Calculations on the junction between Al$_{0.0625}$Ga$_{0.9375}$N and In$_{0.25}$Ga$_{0.75}$N, (0001) orientation, at the in-plane lattice constant of GaN with HSE06 + SOC yield a conduction band lineup (second layer measured from the first layer) of -0.728 eV, a theoretical band gap of the first layer of 3.35 eV and a theoretical band gap of the second layer of 2.30 eV.
Calculations on the junction between In$_{0.5}$Ga$_{0.5}$As and In$_{0.0625}$Al$_{0.1875}$Ga$_{0.75}$As, (001) orientation, at the in-plane lattice constant of In$_{0.25}$Al$_{0.75}$As with HSE06 + SOC yield a conduction band lineup (second layer measured from the first layer) of 0.359 eV, a valence band lineup (first layer measured from the second layer) of 0.127 eV, a theoretical band gap of the first layer of 0.727 eV and a theoretical band gap of the second layer of 1.21 eV.
With HSE06 + SOC, we obtain for the junction between GaAs and In$_{0.4375}$Al$_{0.3125}$Ga$_{0.25}$P, (110) orientation, at the in-plane lattice constant of GaAs a conduction band lineup (second layer measured from the first layer) of 0.229 eV, a valence band lineup (first layer measured from the second layer) of 0.644 eV, a theoretical band gap of the first layer of 1.30 eV and a theoretical band gap of the second layer of 2.18 eV.
With a dielectric-dependent hybrid + SOC, we obtain for the junction between LaAl$_{0.25}$Sc$_{0.75}$O$_{3}$ and BaHf$_{0.5}$Ti$_{0.5}$O$_{3}$, (001) orientation, at the in-plane lattice constant of BaHf$_{0.5}$Ti$_{0.5}$O$_{3}$ (remark: this method failed a lab check: barrier for electrons) a conduction band lineup (second layer measured from the first layer) of -2.01 eV.